Calculated properties

We ran GGA-PBE on Zr2Fe3Si (P63/mmc) and found that its net moment is 0.66 μB/atom.
We ran r²SCAN on La6Ni6P17 (I-43m, no. 217) and found that its net moment is 0.00 μB/atom.
We ran r²SCAN on RbCrCl3 (C2/m, no. 12) and found that its net moment is 0.00 μB/atom.
When MgAgAs-type TiPtGe is calculated with GGA-PBE, the net moment is 0.00 μB/atom.